Computed values

monoclinic RuEuCa2O6 in Pc
functional: DFT-r2SCAN
electrons per atom (filled shells, Eu 5d): 1.1
band centre from the valence band top (filled shells, Eu 5d): -3.09 eV
electrons per atom (filled shells, Eu 4f): 6.3
band centre from the valence band top (filled shells, Eu 4f): -1.03 eV
electrons per atom (filled shells, Ru 4d): 5.5
band centre from the valence band top (filled shells, Ru 4d): -4.23 eV

LuPtGe in Pnma
functional: DFT-r2SCAN
electrons per atom (filled shells, Ge 4s): 1.3
band centre from the Fermi level (filled shells, Ge 4s): -9.39 eV
electrons per atom (filled shells, Ge 4p): 3.0
band centre from the Fermi level (filled shells, Ge 4p): -3.63 eV

hexagonal Ti3C2Sb in P63/mmc
functional: DFT-r2SCAN
electrons per atom (filled shells, Sb 5p): 3.5

orthorhombic MoPa2CaO8 in Cmmm
functional: DFT-r2SCAN
electrons per atom (filled shells, Pa 6d): 1.5
band centre from the valence band top (filled shells, Pa 6d): -5.32 eV
electrons per atom (filled shells, Pa 5f): 1.5
band centre from the valence band top (filled shells, Pa 5f): -3.98 eV
electrons per atom (filled shells, Mo 4d): 3.7
band centre from the valence band top (filled shells, Mo 4d): -3.83 eV

Ba3TeO4Br2 in Amm2
functional: r²SCAN+rVV10
electrons per atom (filled shells, Br 4p): 5.8
band centre from the valence band top (filled shells, Br 4p): -2.17 eV
electrons per atom (filled shells, O 2p): 5.2
band centre from the valence band top (filled shells, O 2p): -1.82 eV

monoclinic IrLa3Ge3 in C2/m
functional: DFT-r2SCAN
electrons per atom (filled shells, Ge 4s): 1.4
band centre from the Fermi level (filled shells, Ge 4s): -8.50 eV
electrons per atom (filled shells, Ge 4p): 2.8
band centre from the Fermi level (filled shells, Ge 4p): -2.53 eV

antiperovskite Nd3PbN in Pm-3m
functional: r²SCAN+rVV10
electrons per atom (filled shells, N 2p): 4.0
band centre from the Fermi level (filled shells, N 2p): -3.49 eV

orthorhombic In5Au3La2 in Cmc21
functional: DFT-r2SCAN
electrons per atom (filled shells, La 5d): 2.2
band centre from the Fermi level (filled shells, La 5d): -2.54 eV
electrons per atom (filled shells, La 4f): 0.2
band centre from the Fermi level (filled shells, La 4f): -1.71 eV
electrons per atom (filled shells, Au 5d): 9.5
band centre from the Fermi level (filled shells, Au 5d): -5.09 eV

tetragonal Pd4La2GeP3 in P4mm
functional: DFT-r2SCAN
electrons per atom (filled shells, La 5d): 2.1
band centre from the Fermi level (filled shells, La 5d): -3.06 eV
electrons per atom (filled shells, La 4f): 0.2
band centre from the Fermi level (filled shells, La 4f): -2.22 eV
electrons per atom (filled shells, Pd 4d): 9.2
band centre from the Fermi level (filled shells, Pd 4d): -3.49 eV

tetragonal Ag4ZrSc5 in P4/mmm
functional: DFT-r2SCAN
electrons per atom (filled shells, Sc 3d): 1.8
band centre from the Fermi level (filled shells, Sc 3d): -1.52 eV
electrons per atom (filled shells, Zr 4d): 3.3
band centre from the Fermi level (filled shells, Zr 4d): -0.97 eV
electrons per atom (filled shells, Ag 4d): 9.7
band centre from the Fermi level (filled shells, Ag 4d): -5.37 eV

monoclinic Fe8Ni3Ba2Sb2O22 in C2/m
functional: r²SCAN+U
electrons per atom (filled shells, Ba 5p): 5.9
band centre from the valence band top (filled shells, Ba 5p): -11.47 eV
electrons per atom (filled shells, Ni 3d): 8.2
band centre from the valence band top (filled shells, Ni 3d): -3.50 eV
electrons per atom (filled shells, Fe 3d): 5.7
band centre from the valence band top (filled shells, Fe 3d): -6.92 eV

cubic RhNbTaTi in F-43m
functional: DFT-r2SCAN
electrons per atom (filled shells, Rh 4d): 8.2
band centre from the Fermi level (filled shells, Rh 4d): -3.30 eV

hexagonal TiHfCSe in P63mc
functional: DFT-r2SCAN
electrons per atom (filled shells, Hf 5d): 3.0
electrons per atom (filled shells, Ti 3d): 2.8
band centre from the Fermi level (filled shells, Ti 3d): -2.91 eV
electrons per atom (filled shells, C 2p): 3.4
band centre from the Fermi level (filled shells, C 2p): -3.74 eV
electrons per atom (filled shells, Se 4p): 4.6

CeThTiN4 in Cmcm
functional: DFT-r2SCAN
electrons per atom (filled shells, Th 5f): 0.6
band centre from the valence band top (filled shells, Th 5f): -2.03 eV
electrons per atom (filled shells, Ti 3d): 2.1
band centre from the valence band top (filled shells, Ti 3d): -3.40 eV
electrons per atom (filled shells, N 2p): 4.0
band centre from the valence band top (filled shells, N 2p): -2.60 eV

Y6PaO12 in R-3
functional: DFT-r2SCAN
electrons per atom (filled shells, O 2p): 4.8
band centre from the Fermi level (filled shells, O 2p): -1.69 eV

hexagonal Ga5Ba3 in P63/mmc
functional: DFT-r2SCAN
electrons per atom (filled shells, Ba 5p): 5.9
band centre from the Fermi level (filled shells, Ba 5p): -14.37 eV
electrons per atom (filled shells, Ga 4s): 1.2
band centre from the Fermi level (filled shells, Ga 4s): -6.19 eV
electrons per atom (filled shells, Ga 4p): 2.6
band centre from the Fermi level (filled shells, Ga 4p): -2.65 eV

trigonal Ga2Ag3La4 in P-3m1
functional: DFT-r2SCAN
electrons per atom (filled shells, La 5d): 2.3
band centre from the Fermi level (filled shells, La 5d): -1.76 eV
electrons per atom (filled shells, La 4f): 0.2
band centre from the Fermi level (filled shells, La 4f): -1.19 eV
electrons per atom (filled shells, Ag 4d): 9.7
band centre from the Fermi level (filled shells, Ag 4d): -4.88 eV

monoclinic AcCeTl2S4 in P2/m
functional: r²SCAN+rVV10
electrons per atom (filled shells, Tl 6s): 1.9
band centre from the valence band top (filled shells, Tl 6s): -5.18 eV
electrons per atom (filled shells, Tl 6p): 0.9
electrons per atom (filled shells, Ce 5d): 1.7
electrons per atom (filled shells, Ce 4f): 1.2
band centre from the valence band top (filled shells, Ce 4f): -0.27 eV

tetragonal Rh2TaTi5 in I4/mmm
functional: DFT-r2SCAN
electrons per atom (filled shells, Ti 3d): 2.9
band centre from the Fermi level (filled shells, Ti 3d): -1.61 eV
electrons per atom (filled shells, Ta 5d): 4.3
band centre from the Fermi level (filled shells, Ta 5d): -1.58 eV
electrons per atom (filled shells, Rh 4d): 8.3
band centre from the Fermi level (filled shells, Rh 4d): -3.16 eV

rock salt GeS
functional: DFT-r2SCAN
electrons per atom (filled shells, Ge 4s): 1.9
band centre from the Fermi level (filled shells, Ge 4s): -7.71 eV
electrons per atom (filled shells, Ge 4p): 1.8
electrons per atom (filled shells, S 3p): 4.5
band centre from the Fermi level (filled shells, S 3p): -4.50 eV

tetragonal AuAgPd2 in I4/mmm
functional: DFT-r2SCAN
electrons per atom (filled shells, Pd 4d): 9.4
band centre from the Fermi level (filled shells, Pd 4d): -1.98 eV
electrons per atom (filled shells, Ag 4d): 9.8
band centre from the Fermi level (filled shells, Ag 4d): -4.24 eV
electrons per atom (filled shells, Au 5d): 9.7
band centre from the Fermi level (filled shells, Au 5d): -3.96 eV

Rb7Au5O2 in Immm
functional: DFT-r2SCAN
electrons per atom (filled shells, Rb 4p): 6.0
band centre from the valence band top (filled shells, Rb 4p): -11.44 eV
electrons per atom (filled shells, Au 5d): 9.8
band centre from the valence band top (filled shells, Au 5d): -2.88 eV
electrons per atom (filled shells, O 2p): 5.3
band centre from the valence band top (filled shells, O 2p): -1.73 eV

orthorhombic Co5Sc12Sb in Immm
functional: DFT-r2SCAN
electrons per atom (filled shells, Sc 3d): 1.9
band centre from the Fermi level (filled shells, Sc 3d): -1.50 eV
electrons per atom (filled shells, Co 3d): 8.0
band centre from the Fermi level (filled shells, Co 3d): -1.91 eV
electrons per atom (filled shells, Sb 5s): 1.6
band centre from the Fermi level (filled shells, Sb 5s): -10.20 eV

tetragonal Pt5Pd4Mo in P4/mmm
functional: DFT-r2SCAN
electrons per atom (filled shells, Mo 4d): 5.1
band centre from the Fermi level (filled shells, Mo 4d): -3.24 eV
electrons per atom (filled shells, Pd 4d): 9.2
band centre from the Fermi level (filled shells, Pd 4d): -2.73 eV
electrons per atom (filled shells, Pt 5d): 8.9
band centre from the Fermi level (filled shells, Pt 5d): -3.45 eV